First-principles data

* RhSb3Se4S4 (C2/m, #12): r2SCAN+D3(BJ) mean bond length at the S site for 3-fold coordination 2.536 Å, mean bond length at the Se site for 3-fold coordination 2.688 Å
* Sr2PdZn (R3m), (11-20) surface, 6.6 Å film: LDA vacuum work function 2.27 eV
* La2YLuO6 (P21/c, #14), magnesium on the lutetium site, 1/4 substitution: HSE06 (remark: doubtful: the k-mesh, or the interpolation on it, may be too coarse) calculated largest gap near E_F 6.052 eV, calculated highest occupied to lowest unoccupied eigenvalue gap 0.133 eV
* ordered Hf0.25Zr0.75IrSn (Pm, #6): MS-PBEl (remark: doubtful: it includes the strain energy of another functional's geometry) mixing energy relative to HfIrSn and ZrIrSn in the Pnma structure 0.420 meV per atom
* ordered Hf0.6Zr0.4S0.2Se1.8 (Cm, #8): HSE12 calculated smallest direct gap 1.511 eV
* CaTi2O4 (Cmcm), Sn substituting for Ti, 1 in 12: TASK electronic DOS in a window of about ±0.4 eV centered on the Fermi energy 0.349 states/eV per atom
* Sr8Ag (I4/mmm, #139), (001) facet, 4.4 Å thick: WC (remark: doubtful) vacuum work function 1.35 eV
* FeAsO4 (C2, #5): PBEsol lattice parameter a 7.461 Å, length of lattice vector b 7.855 Å, c-axis length 5.276 Å
* Cr2GaC (R-3m, #166): r²SCAN net magnetization 0.90 μB/atom
* ZnBi2O4 (C2/m, #12), (010) facet, 8.5 Å thick: HSE06 nearest-neighbor distance averaged over all atoms 2.014 Å, slab thickness d between the centres of the outermost atoms 6.777 Å, smallest interatomic separation 1.819 Å
* MgPdF4 (Cmmm, #65): PBEsol cell volume per atom 12.4 Å^3/atom
* Pb3Zr2SnO9 (Cm, #8): LAK (remark: doubtful) harmonic average of the effective mass of holes over crystal directions 1.026 mₑ
* Sc2VFeO6 (P21/c, #14): optB88-vdW electronic DOS in a window of about ±0.4 eV centered on the Fermi energy 0.685 states/eV per atom, spin polarisation of the electronic states near the Fermi level -15.27 %, largest local spin magnetic moment μ_spin 2.165 μ_B
* In2Al3GaP6 (Cm, #8): r²SCAN (remark: doubtful) electron band mass 0.26 mₑ
* Mg2LaPd2 (I4/mmm, #139): PBEsol+SOC electronic DOS in a window of about ±0.4 eV centered on the Fermi energy 0.511 states/eV per atom
* D022 VPt3 (I4/mmm, #139): vdW-DF-cx electronic DOS in a window of about ±0.2 eV centered on the Fermi energy 0.906 states/eV per atom, average band velocity magnitude at E_F 3.127 10⁵ m/s, spin polarisation of the electronic states near the Fermi level 27.00 %, largest local spin magnetic moment μ_spin 0.500 μ_B [measured: VPt3 (phase not stated): ordered moment 1 μB (for V, 1.7 K, atomically ordered)]